Simulation summary

- Ga3Pt3Sc (R-3, #148), (0001) slab, 11.7-Å-thick slab: optPBE-vdW computed energy gap 0.00 eV
- ordered In0.75Al0.25P0.75As0.25 (Pmm2, #25): r2SCAN computed largest eigenvalue gap in the neighborhood of the Fermi level 1.217 eV, computed electronic gap between occupied and empty levels 1.217 eV
- HfZrMoIr (F-43m), (110) surface, 9.2 Å film: r2SCAN computed energy gap 0.00 eV
- NiScLaS3 (P2_1/m, #11), Cl atom occupying a S lattice site (4-fold site), substitution level 1/12: r2SCAN substitution energy E_sub 0.52 eV
- Cd3Hg3S2Te4 (Pm), Se substituting for Te (site 2 of 4), 1 in 8: r2SCAN substitution energy E_sub -0.23 eV
- CaLa2Te3 (P-3m1), (10-10) surface, 3.9 Å film: LDA E_vac − EF 4.03 eV
- Pt4Cu (I4/m), (110) surface, 8.6 Å film: r²SCAN+SOC E_vac − EF 5.41 eV
- In4CuMg (I4/mcm, #140), neutral antisite Cu on the In sublattice, 24-atom supercell, elemental reference states: rev-vdW-DF2 (remark: doubtful: it includes the strain energy of another functional's geometry) E_form 0.43 eV
- BiSnCu2Au2 (I4mm, #107): AM05 density of states within about 0.2 eV of the Fermi energy 0.309 states/eV per atom
- Al3PAs2 (C2, #5), (100) slab, 17.8-Å-thick slab: r²SCAN+rVV10 computed minimum direct energy gap 1.306 eV
- RuTiZr2N4 (P2_1/m, #11), (100) slab, 10.2-Å-thick slab: LDA (remark: doubtful: it includes the strain energy of another functional's geometry) surface energy 2.84 J m-2
- ordered Ta0.125Nb0.875As0.125P0.875 (P2, #3): rev-vdW-DF2 density of states within about 0.4 eV of the Fermi energy 0.279 states/eV per atom
- In2AgNaTe4 (I-42m, #121), Cd atom occupying an In lattice site, substitution level 1/8: r2SCAN substitution energy E_sub 0.65 eV
- Li6TaNbO8 (Pm): SevenNet-l3i5 (machine-learned potential) incompressibility 58 GPa
- C14 WBe2, Zr atom occupying a W lattice site, substitution level 1/12: LDA density of states within about 0.4 eV of the Fermi energy 0.304 states/eV per atom
- Ga4Al2BP7 (R3m), Zn substituting for Al (site 2 of 2), 1 in 6: HSE06 computed largest eigenvalue gap in the neighborhood of the Fermi level 1.252 eV, computed electronic gap between occupied and empty levels 0.000 eV
- FeCa3N3 (P6_3/m, #176), neutral N vacancy, 28 atoms per supercell: r2SCAN density of states within about 0.4 eV of the Fermi energy 0.247 states/eV per atom, spin polarization near the Fermi level 15.48 %, largest local spin magnetic moment μ_spin 2.581 μB
- Au3In4Sb2 (Immm): mBEEF (remark: doubtful: it includes the strain energy of another functional's geometry) formation energy per atom -0.27 eV per atom
- Al2Pd5Y (Fmmm, #69), Ni atom occupying an Al lattice site, substitution level 1/8: N12 (remark: doubtful: it includes the strain energy of another functional's geometry) substitution energy E_sub 1.92 eV
- Cu2CdSiSe4 (Pmn21), Te substituting for Cu, 1 in 8: PBEsol (remark: doubtful) computed largest eigenvalue gap in the neighborhood of the Fermi level 0.283 eV
- CuAg5, (010) surface slab, film thickness ca. 8 Å, Miller–Bravais indices {11-20} in the hexagonal parent, Au substitution at the outermost Ag positions: PBEsol mean NN distance 2.647 Å, separation of the outermost nuclei along the surface normal 7.057 Å, first-neighbor distance from a substitutional site to the film's host atoms 2.583 Å
- gamma-MoNa2O4, Nb atom occupying a Mo lattice site, substitution level 1/4: r2SCAN substitution energy E_sub 1.10 eV
- GaAg2Mg6 (P-3m1, #164), neutral Mg vacancy (next to 4 Ag and 10 Mg), 36 atoms per supercell: PBEsol density of states within about 0.4 eV of the Fermi energy 0.326 states/eV per atom
- Ta2Cr2C3 (C2/m, #12), (001) slab, 9.7-Å-thick slab: HISS net magnetic moment μ 0.67 Bohr magnetons per atom